Calculated properties

- Fe [Fm$\bar{3}$m, cubic], ferromagnetic: GGA-PBEsol (remark: doubtful) largest on-site spin moment 0.093 Bohr magnetons [lab value: Fe (γ (fcc)): ordered moment = 0.7 μB (for Fe, precipitates in fcc copper, 1.5-4.6 K, neutron diffraction)]
- Li2TaNbO6 [R3], +1.5% biaxial strain in the (0001) plane: GGA-PBE atomic volume 11.1 Å³/atom
- TaMoSe$_{4}$ [P$\bar{6}$m2, hexagonal]: PBE+D3(BJ) (remark: without LO-TO splitting) highest-frequency Γ mode without LO–TO splitting 335 cm^-1
- NbRuCuAl [Pmmm, orthorhombic], biaxially strained by +2.4% in the (001) plane: LDA N(E) within ~0.2 eV of E$_{F}$ 0.568 states/eV per atom, mean magnitude of the group velocity on the Fermi surface 4.667 10⁵ m/s
- GeZnO$_{2}$ [P3m1, trigonal], at the lattice parameters of CdZnO$_{2}$: r²SCAN (remark: doubtful: this method may have relaxed the cell to another structure than the given one) orientationally averaged effective hole mass (harmonic average) 1.490 m0
- η2-AlCu, uniaxially strained by +3% along [001]: EAM (force field) E$_{strain}$ 4.635 meV/atom, applied uniaxial stress (σ > 0 for tension) 3.738 GPa
- ZrTaSi2 [Pmm2]: MS2 (remark: doubtful: the average over energy may be far from the value at the Fermi level itself, and can even change the other way) N(E) within ~0.2 eV of E$_{F}$ 0.522 states/eV per atom
- ZnO: AM05 calculated direct band gap 0.847 eV [lab value: band gap = 3.2 eV (bulk)]
- HgSnS$_{3}$ [R$\bar{3}$, rhombohedral]: LDA (VWN) m$_{e}$* 0.07 m0
- Bi$_{2}$Te$_{2}$Se, freestanding sheet, biaxial in-plane strain ε = +0.75%: HSE06@PBE (remark: doubtful: the step to a band edge, which was taken from another method's bands, may not hold here) calculated E$_{g}$ 1.31 eV
- ScInN$_{2}$ [P4/mmm, tetragonal]: GGA-PBE arithmetic mean of the Voigt and Reuss shear moduli 111.5 GPa, polycrystalline Young's modulus (Hill) 276.6 GPa, second-order elastic constant C$_{11}$ 354.6 GPa, second-order elastic constant C$_{12}$ 66.98 GPa, second-order elastic constant C$_{13}$ 120.2 GPa
- BaSrF$_{4}$ [P4/mmm, tetragonal]: LDA softest optical mode frequency at q = 0 (negative if unstable) 116.9 cm^-1
- AlB6N7 [Fmm2], at 4 GPa: PBE+D3(BJ) orientationally averaged effective hole mass (harmonic average) 1.098 m0
- NbMnCoAl [F-43m]: LDA (remark: without LO-TO splitting) highest-frequency Γ mode without LO–TO splitting 342 cm^-1
- HfCrN2 [P4/mmm]: LDA (remark: doubtful: it includes the strain energy of another functional's geometry) formation energy from the elements -1.36 eV per atom
- α-LiH$_{2}$N: PBE0@PBE calculated E$_{g}$ 5.58 eV